Computed values

PET-MAD-S 1.6 (machine-learned potential) gives NbW2B6 [R-3m] (remark: doubtful: the cell and its end members may not have kept one structure) an energy of mixing from NbB2 and WB2 in the P6/mmm structure of -15.72 meV/atom.